DFT results

| crystal | space group | functional | result |
|---|---|---|---|
| K2(H6TeO6)(SeO4) (potassium selenate tellurate) | #15 | DFT (r2SCAN) | electric field gradient (EFG) V_zz at selenium nuclei -0.89 ×10²¹ V/m²; η_Q(Se) 0.73 |
| perovskite strontium hafnium sulfide | #62 | DFT (r2SCAN) | electric field gradient (EFG) V_zz at strontium nuclei -3.00 ×10²¹ V/m²; η_Q(Sr) 0.06; magnitude of C_Q(Sr) 22.1 MHz; highest pure quadrupole resonance frequency of strontium 3.68 MHz; electric field gradient (EFG) V_zz at hafnium nuclei 4.21 ×10²¹ V/m²; η_Q(Hf) 0.44 |